ReAl6 [Cmcm, no. 63], rhenium antisite on the aluminum site (Re_Al), Wyckoff site of multiplicity 8 (2..) by DFT (r2SCAN) => relaxation volume (112-site supercell) -1.2 Å³
an isolated pair of neutral Rb and Cs atoms, lowest electronic state found, spin-unrestricted by scalar-relativistic r2SCAN (remark: spin-contaminated, so the true ground state's may differ) => net number of unpaired spins (0.6 Å apart) 0.00, net number of unpaired spins (1.1 Å apart) 0.00, net number of unpaired spins (1.3 Å apart) 0.00, net number of unpaired spins (1.4 Å apart) 2
α-cristobalite SiO2(101) with 4.9 single silanols per nm², etch step (*CH2)2(*O)SiF + HCl(g) → (*CH2)2SiClF + *OH (HCl breaking the Si-O back bond; CH2 in place of two of the site's O neighbours), 1.63 nm² cell by r2SCAN+rVV10 (remark: the saddle covers only a later part of the step; the saddle covers only part of the step) => change in the cell's outward dipole (at the transition state, from the surface before the step) -0.66 e Å
vacuum-separated Hf0.5Zr0.5O2 (100) slab containing 8 cation planes and constructed from the tetragonal structure (space group P42/nmc), indices based on a 3.6 × 3.6 × 5.2 Å unit cell, layered Hf/Zr ordering, 1 adsorbed H2O per face, 37 Å² surface cell by r2SCAN+rVV10 (remark: not checked against measurements; it may have no barrier to the lower form; sensitive to the arrangement of H; only metastable) => magnitude of the difference between its faces' vacuum levels 1.05 eV
SiO2/Si(001) (model 3), added Cl atom (bonded to 1 Si at 2.07 Å; 0.4 Å into the amorphous SiO2 from the interface) at a Si dangling bond (backed by three Si, a centre of the Pb family) with added Cl (charge 0; 0.2 Å into the Si from the interface) in a stack by hybrid DFT (HSE06) (remark: one small model of the interface) => intrinsic-atomic-orbital (IAO) charge of Cl (ground state) -0.27 e
the gas-phase reaction BiCl3 + H2O → BiCl2(OH) + HCl by ωB97M-V//PBE0-D3(BJ) (remark: not checked against measurements; the saddle lies below the separated products; the barrier from the reactants' complex may be much higher) => activation enthalpy at 298 K (one step, from separated reactants) 36.3 kJ/mol, Gibbs energy of activation at 298 K and 1 bar (one step, from separated reactants) 78 kJ/mol, Gibbs energy of activation at 500 K and 1 bar (one step, from separated reactants) 107 kJ/mol, Gibbs energy of activation at 700 K and 1 bar (one step, from separated reactants) 136 kJ/mol
As2Se3 [C2/m], Mo on As's site, on the 4i site with 6 Se neighbours at a mean 2.68 Å, with the pure elements as reservoirs by rev-vdW-DF2 with HSE06 band edges (remark: not checked against measurements) => formation energy with Fermi level in mid gap -0.06 eV, most stable charge with Fermi level in mid gap 1 e
a-InGaO (In:Ga = 1:1), In atom (bonded to 5 O; 3.89 Å from the defect) at an O vacancy holding one H (charge +1; as H on metal; the missing O was bonded to 2 In and 1 Ga; nearest metals In at 1.8 Å, In at 2.0 Å, Ga at 2.8 Å, In at 3.6 Å and Ga at 3.7 Å) by HSE06 on r2SCAN geometries (remark: such values missed their lab check, which had only other elements; a learned potential made the glass; includes a lasting rearrangement of the glass; the sign means little, as η is near 1) => quadrupole coupling C_Q of ¹¹⁵In 224 MHz
amorphous InGaZnO4 (cooled at 270 K/ps), Ga atom (bonded to 5 O; 2.81 Å from the defect) at interstitial H (charge +1; as a hydroxyl; nearest metals In at 2.6 Å, In at 2.7 Å, In at 2.8 Å, Ga at 2.8 Å and Zn at 2.9 Å) by HSE06 on r2SCAN geometries (remark: such values missed their lab check; a learned potential made the glass; includes a lasting rearrangement of the glass) => quadrupole coupling C_Q of ⁷¹Ga -27.5 MHz
ligand dissociation Ti(CH3C(CH3)O)* → Ti* + CH3C(CH3)O* on the mixed N/Ti-terminated (100) face of TiN by RPBE//rev-vdW-DF2 => activation barrier from the adsorbed reactant 1.91 eV
4H-SiC [P63mc, no. 186], palladium replacing silicon (Pd_Si), ground-state configuration in each charge state by DD-r2SCAN (remark: not checked against measurements) => relaxation volume (charge 0) 6.4 Å³, slope of the formation energy with tensile biaxial strain in the (001) plane (charge 0) -136 meV/%, slope of the formation energy with tensile strain under uniaxial stress along [100] (charge 0, minimum over orientations) -66 meV/%, slope of the formation energy with tensile strain under uniaxial stress along [100] (charge 0, maximum over orientations) -32 meV/%
rock salt GaN with Ca on 25% of the cation sites and Ti on 25% of the cation sites, stress-free, one quasi-random Ga24Ca12Ti12N48 cell by HSE06 on r2SCAN+rVV10 geometries (remark: not checked against measurements) => highest filled level relative to the wurtzite phase's (aligned at the anions) -0.06 eV, lowest empty level relative to the wurtzite phase's (aligned at the anions) -0.07 eV
annealed fcc Ir(111) surface with 7.8 randomly deposited O atoms per nm², mean of 2 realizations, slab cross-section 102 Å² by DFT (r2SCAN) => mean Ir-O bond length between added atoms and the substrate 2.04 Å
gas-phase reaction RuO4 + SiH(OSiH3)3 → RuO2(OSi(OSiH3)3)(OH), second reactant: a molecular model of a hydride; surface modeled: silica by ωB97X-D3(BJ) => Hirshfeld charge on the Ru in the product 0.91 e, Hirshfeld charge on the Si at the reaction site in the product 0.58 e
diamond cubic Si [Fd-3m, no. 227], vacancy–fluorine complex (Va_Si–F_i), ground-state configuration in each charge state by hybrid DFT (HSE06) (remark: the spin is unsure) => relaxation volume (charge -1, Fermi level at the valence band top) -1.2 Å³, relaxation volume (charge -1, Fermi level at the conduction band bottom) 1.6 Å³, slope of the formation energy with tensile biaxial strain in the (001) plane (charge -1, Fermi level at the valence band top) 9 meV/%, slope of the formation energy with tensile strain under uniaxial stress along [110] (charge -1, Fermi level at the valence band top, minimum over orientations) -32 meV/%, slope of the formation energy with tensile strain under uniaxial stress along [110] (charge -1, Fermi level at the valence band top, maximum over orientations) 41 meV/%
reaction Mo(NH3)(Cp)* → Mo(Cp)* + NH3* on Mo/N-terminated β-Mo2N(001) by rev-vdW-DF2 => Mo-N distance in the transition state (breaking bond) 2.63 Å, magnitude of the transition state's imaginary frequency (rigid slab) 111 cm-1, net Bader charge on the adsorbate in the transition state -0.01 e, zero-point correction to the forward barrier -0.04 eV
O vacancy close to the Si(001)/HfO2 interface, depth 4.2 Å in a-HfO2 from interface 2, the lower face of Si(001), with 3 Hf nearest neighbours by hybrid DFT (HSE06) (remark: one site in one model; this method missed its lab check) => isotropic Hf-177 hyperfine coupling of the atom with the most spin (charge state +1) 190.2 MHz
p-OSG (SiCOH) with 2 CH3 per 3 Si (cell composition Si27C18O45H54), one Ar atom, TS geometry at one supercell's bottleneck, centred 2.87 Å from the nearest atom of the empty host, with a closest Ar–H contact of 2.98 Å by r2SCAN+rVV10 (remark: the glass is a bond-switching model; the top is approximate, as no saddle converged) => Bader charge of Ar 0.00 e, largest displacement of an atom of the glass 0.15 Å, strain energy of the glass 0.00 eV
polar orthorhombic (Pca21) HfO2 with Eu on 12.5% of the cation sites and compensating vacancies on 3.12% of the O sites, stress-free, one quasi-random Hf28Eu4O62 cell, single domain, axis 1 the long one and 3 along the polarization as counted from fluorite by r2SCAN+rVV10 (remark: not checked against measurements) => piezoelectric constant d33 -1.5 pm/V, piezoelectric constant d31 1.9 pm/V, piezoelectric constant d32 -3.1 pm/V, piezoelectric constant d15 4.4 pm/V, piezoelectric constant d24 8.3 pm/V, piezoelectric constant d33,f of a clamped film (along c) -2.01 pm/V
HfSiO4 (amorphous), reaction Hf-O + H2O → Hf-OH + H-O of one molecule with one Hf-O bond, at one 2.01 Å bond picked for a low transition state, with the attacked Hf bonded to 6 O, and the leaving O to 1 Si and 1 Hf at an angle of 103° to the bond, before the molecule comes by r2SCAN+rVV10 (remark: a learned potential made the glass) => Bader charge of the attacked Hf 2.61 e, Bader charge of the leaving O -1.45 e
V_O in a-In-Zn-O (In:Zn = 1:3), 153-atom cell, configuration 2 by HSE06 (relaxed in HSE06) (remark: a learned potential made the glass; not checked against measurements) => long-range migration barrier from the deepest site (charge +2) 1.54 eV
gaseous Hhfac, name: hexafluoroacetylacetone (enol) by binary-encounter-Bethe (BEB) theory on Hartree-Fock orbitals with an ωB97M-V threshold (remark: not checked against measurements) => total electron-impact ionization cross section at 12 eV 0.141 Å², total electron-impact ionization cross section at 15 eV 0.509 Å², total electron-impact ionization cross section at 20 eV 1.65 Å², total electron-impact ionization cross section at 30 eV 5.91 Å², total electron-impact ionization cross section at 50 eV 11.3 Å², total electron-impact ionization cross section at 70 eV 13.7 Å²
CH2C(OH)CHCO adsorbed on Rh(111) by detailed balance with unit sticking on rev-vdW-DF2 (remark: this method missed its lab check on binding energies) => log10 of the desorption rate constant in s⁻¹ (200 °C) -12.6, log10 of the desorption rate constant in s⁻¹ (300 °C) -6.9, log10 of the desorption rate constant in s⁻¹ (400 °C) -3.0
gas-phase reaction FeCl3 → FeCl2 + Cl by a collision-limit estimate on r2SCAN-D4//PBE0-D3(BJ) (remark: not checked against measurements) => log10 of an upper bound on the high-pressure rate constant in s⁻¹ (200 °C) -15.7, log10 of an upper bound on the high-pressure rate constant in s⁻¹ (300 °C) -10.2, log10 of an upper bound on the high-pressure rate constant in s⁻¹ (400 °C) -6.3
gas-phase reaction HfCl3(OSiMe3) → HfCl3 + OSiMe3 by a collision-limit estimate on r2SCAN-D4//PBE0-D3(BJ) (remark: not checked against measurements) => log10 of an upper bound on the high-pressure rate constant in s⁻¹ (200 °C) -43.6, log10 of an upper bound on the high-pressure rate constant in s⁻¹ (300 °C) -32.6, log10 of an upper bound on the high-pressure rate constant in s⁻¹ (400 °C) -24.9
hydrogen interstitial defect in amorphous In-Ga-Zn oxide of metal composition In:Ga:Zn = 1:4:1 by HSE06 (relaxed in HSE06) (remark: a learned potential made the glass; not checked against measurements) => standard deviation over sites of the lowest single-hop barrier (charge +1, the proton moves to another O) 0.25 eV
isolated Sc atom on defective free-standing ML 1H-WS2 (one V_S, upper S sublayer) by HSE06+rVV10 on r2SCAN+rVV10 geometries (remark: the same calculation in r2SCAN+rVV10 missed its lab check) => binding energy (at its deepest site, against the free atom, positive if bound) 4.80 eV, energy relative to the free atom (at the transition state for passing through) 1.43 eV, energy relative to an adatom on the pristine sheet (at its deepest site) -3.37 eV, energy relative to an adatom on the pristine sheet (at the transition state for passing through) 2.86 eV
polar orthorhombic (Pca21) HfO2 with Bi on 12.5% of the cation sites and compensating vacancies on 3.12% of the O sites, zero stress, one Hf28Bi4O62 special quasirandom structure (SQS) by DFT (r2SCAN) (remark: not checked against measurements) => mean optical permittivity 4.88
corundum (Al2O3), hydrogen replacing oxygen (H_O), relaxed off-site H, interstitial–vacancy-like configuration, defect charge -1 by PBEsol (partly with r2SCAN force constants) + T-matrix (remark: not checked against measurements; the defect's scattering is probably a little low; a weak resonance can come from the cell's size) => resonant phonon-scattering frequency 3.7 THz
bare CoSi2(111), ending in a Si-Co-Si trilayer, S atom (bonded to H and C, and to Co of the surface) of intact adsorbed EtSH, coverage 0.91 per nm² by r2SCAN ΔSCF on r2SCAN+rVV10 geometries (remark: not checked against measurements) => core-level S 2p3/2 binding-energy shift (relative to S bonded to H and C in gaseous EtSH, after adding the adsorbate-free surface's work function) -0.33 eV, initial-state part of the S 2p3/2 shift (relative to S bonded to H and C in gaseous EtSH, after adding the adsorbate-free surface's work function) 2.75 eV, final-state (screening) part of the S 2p3/2 shift (relative to S bonded to H and C in gaseous EtSH, after adding the adsorbate-free surface's work function) -3.08 eV
an extra Co atom in organosilicate glass (SiCOH) with one methyl group to each Si, Fermi level at mid-gap by r2SCAN+rVV10 on r2SCAN geometries (remark: not checked against measurements; the glass is a bond-switching model; a higher charge may be more stable) => most stable charge state 1 e
gaseous C6F12O, name: perfluoro(2-methyl-3-pentanone) by r2SCAN-D4//ωB97X-D3(BJ) => adiabatic ionization energy 10.50 eV